Computed values

Task: estimate the DFT (PBEsol) result for Mn on the Co site in Al2CoO4 [Fd-3m] (site fraction 1/4).
Answer: net spin moment of the cell 2 μB and largest spin moment on one atom 4.213 μB

Q: What does DFT (PBE) give for S on the F site (next to 2 Co and 1 Mn) in CoMnF4 [Cmm2] (site fraction 1/16)?
A: The net spin moment of the cell is 1.01 μB and the largest spin moment on one atom is 4.553 μB.

Q: What does SCAN give for a neutral Al vacancy (site 2 of 6) in Al6GaAs5Sb2 [Cm] (42 atoms per supercell) (remark: doubtful: the moment doesn't fit the electron count, so bands are partly filled on this k-mesh)?
A: The net spin moment of the cell is 0.602 μB and the largest spin moment on one atom is 0.170 μB.

Task: estimate the PBE+D3(BJ) result for a neutral Si vacancy (site 2 of 2) in GeSi5N8 [I-4] (28 atoms per supercell).
Answer: net spin moment of the cell 4 μB and largest spin moment on one atom 0.424 μB

Task: estimate the WC result for a neutral Ga vacancy (site 2 of 5) in AlGa5P4As2 [P3m1] (36 atoms per supercell) (remark: doubtful).
Answer: net spin moment of the cell 0.123 μB and largest spin moment on one atom 0.024 μB

Q: What does DFT (PBEsol) give for N on the O site in cubic perovskite TiSrO3 (site fraction 1/24)?
A: The net spin moment of the cell is 1 μB and the largest spin moment on one atom is 0.437 μB.

Q: What does r²SCAN+D3(BJ) give for neutral Ga on the P site (next to 4 Ga) in Ga2InP3 [P6_3mc] (36 atoms per supercell) (remark: doubtful)?
A: The net spin moment of the cell is 0.301 μB and the largest spin moment on one atom is 0.025 μB.

Q: What does r²SCAN+rVV10 give for a neutral Ti vacancy in TiZrBa2O6 [Fm-3m] (40 atoms per supercell) (remark: doubtful: the moment doesn't fit the electron count, so bands are partly filled on this k-mesh)?
A: The net spin moment of the cell is 3.343 μB and the largest spin moment on one atom is 0.461 μB.

Q: What does DFT (PBEsol) give for Co on the Cr site in Cr2LiNaF8 [Immm] (site fraction 1/6) (remark: doubtful: the moment doesn't fit the electron count, so bands are partly filled on this k-mesh)?
A: The net spin moment of the cell is 18.02 μB and the largest spin moment on one atom is 2.718 μB.

Q: What does DFT-LDA give for a neutral Al vacancy in Al2MnO4 spinel [Fd-3m] (28 atoms per supercell) (remark: doubtful)?
A: The net spin moment of the cell is 0.001 μB and the largest spin moment on one atom is 4.090 μB.

Q: What does DFT (PBE) give for Bi on the Te site (site 2 of 3) in Mg4STe3 [P3m1] (site fraction 1/12) (remark: doubtful: the moment doesn't fit the electron count, so bands are partly filled on this k-mesh)?
A: The net spin moment of the cell is 0.778 μB and the largest spin moment on one atom is 0.191 μB.

Q: What does RPBE give for Cd on the Sc site in ScLuSi2O7 [C2] (site fraction 1/4)?
A: The net spin moment of the cell is 0.998 μB and the largest spin moment on one atom is 0.120 μB.

Q: What does DFT-LDA give for Mg on the Al site (site 1 of 2) in Al2CdS4 [I-4] (site fraction 1/10) (remark: doubtful)?
A: The net spin moment of the cell is 0.329 μB and the largest spin moment on one atom is 0.026 μB.

Q: What does r²SCAN+D3(BJ) give for Te on the Br site (2-fold site) in Mo2SBr2 [Cmcm] (site fraction 1/12)?
A: The net spin moment of the cell is 1 μB and the largest spin moment on one atom is 0.365 μB.

Task: estimate the r2SCAN meta-GGA result for a neutral Li vacancy (site 2 of 4) in Mn3Nb3Li4Te2O16 [Cm] (28 atoms per supercell) (remark: not the ground state).
Answer: net spin moment of the cell 15 μB and largest spin moment on one atom 4.131 μB

Task: estimate the DFT (PBEsol) result for H on the O site (next to 2 Zr) in Zr3HfLa4O14 [R-3m] (site fraction 1/28).
Answer: net spin moment of the cell 1 μB and largest spin moment on one atom 0.195 μB

Task: estimate the r2SCAN meta-GGA result for a neutral Si vacancy in rutile-type SiO2 (24 atoms per supercell) (remark: doubtful: the moment doesn't fit the electron count, so bands are partly filled on this k-mesh).
Answer: net spin moment of the cell 3.877 μB and largest spin moment on one atom 0.518 μB

Q: What does DFT (PBEsol) give for a neutral C vacancy (site 1 of 5) in SnSi4C5 [Cm] (30 atoms per supercell) (remark: doubtful: the moment doesn't fit the electron count, so bands are partly filled on this k-mesh)?
A: The net spin moment of the cell is 1.333 μB and the largest spin moment on one atom is 0.146 μB.

Q: What does DFT (PBE) give for a neutral N vacancy (site 1 of 2) in Si4N4SO [Cm] (30 atoms per supercell) (remark: doubtful)?
A: The net spin moment of the cell is 0.999 μB.

Q: What does r2SCAN meta-GGA give for a neutral Zn vacancy in InZnScO4 [R3m] (28 atoms per supercell)?
A: The net spin moment of the cell is 2 μB and the largest spin moment on one atom is 0.522 μB.

Q: What does r2SCAN meta-GGA give for P on the O site (site 3 of 3) in TiSi2O6 [C2] (dopant: P, 16.7%)?
A: The net spin moment of the cell is 1 μB and the largest spin moment on one atom is 0.372 μB.

Task: estimate the HSE06+D3(BJ) result for Ga on the Sn site (site 2 of 2) in Sn3GeO8 [Immm] (site fraction 1/6) (remark: doubtful).
Answer: net spin moment of the cell 0.989 μB

Q: What does DFT (PBEsol) give for Ga substituting for Ge (site 7 of 10) in Ge5Si [P3m1] (2.5% Ga) (remark: doubtful)?
A: The net spin moment of the cell is 0.161 μB and the largest spin moment on one atom is 0.007 μB.

Q: What does optB88-vdW+U give for Ga on the Si site (next to 6 Co, 1 Ir and 6 Si) in IrCo3Si4 [R3] (site fraction 1/16)?
A: The net spin moment of the cell is 15 μB and the largest spin moment on one atom is 1.373 μB.